Simulation summary

We ran PBEsol on the (100) surface of RhCo5Ni2 (Pmmn) (8.1 Å film) and found that its N(E) within ~0.2 eV of EF is 1.052 states/eV per atom, its spin polarisation in the vicinity of the Fermi level is -58.68 % and its max. atomic spin moment ms is 1.849 μ_B. When the (10-10) surface of YCuPb (P63mc) (3.9 Å film) is calculated with HSE03, the N(E) within ~0.2 eV of EF is 0.505 states/eV per atom. We ran optB88-vdW on the (100) surface of PtSbSe (Pmn21) (film 10.2 angstroms in thickness) and found that its N(E) within ~0.2 eV of EF is 0.425 states/eV per atom. We ran optB88-vdW on the (110) surface of CoAg2Al2 (I4mm) (14.6 Å film) and found that its N(E) within ~0.2 eV of EF is 0.543 states/eV per atom, its spin polarisation in the vicinity of the Fermi level is -17.92 % and its max. atomic spin moment ms is 0.999 μ_B. When the (11-20) surface of CoPt2Ni (R-3m) (film 5.3 angstroms in thickness) is calculated with r2SCAN, the N(E) within ~0.2 eV of EF is 0.764 states/eV per atom, the spin polarisation in the vicinity of the Fermi level is -60.28 % and the max. atomic spin moment ms is 2.222 μ_B. We ran PBEsol on the (110) surface of MgFeRhPt (F-43m) (film 8.6 angstroms in thickness) and found that its N(E) within ~0.2 eV of EF is 0.572 states/eV per atom, its spin polarisation in the vicinity of the Fermi level is -50.16 % and its max. atomic spin moment ms is 3.203 μ_B. We ran BLYP on CoPdAu2Sn4 (C2/m) and found that its N(E) within ~0.2 eV of EF is 0.528 states/eV per atom. We ran LDA on the (100) surface of Ta2PtPd4 (C2/m) (13.3 Å film) and found that its N(E) within ~0.2 eV of EF is 0.626 states/eV per atom. We ran r2SCAN on BaCu2Al (R-3m) and found that its N(E) within ~0.2 eV of EF is 0.478 states/eV per atom and its mean Fermi velocity ⟨vF⟩ is 6.078 10⁵ m/s. We ran HSE06 on the (110) surface of Pd2AuZn (Fm-3m) (film 8.8 angstroms in thickness) and found that its N(E) within ~0.2 eV of EF is 0.190 states/eV per atom. We ran HSE06 on the (100) surface of SrCo2Sb2 (I4/mmm) (film 8.6 angstroms in thickness) and found that its N(E) within ~0.2 eV of EF is 0.158 states/eV per atom, its spin polarisation in the vicinity of the Fermi level is 78.43 % and its max. atomic spin moment ms is 1.805 μ_B. When the (100) surface of SrScAs (I4/mmm) (film 6.6 angstroms in thickness) is calculated with r²SCAN+SOC, the N(E) within ~0.2 eV of EF is 0.878 states/eV per atom.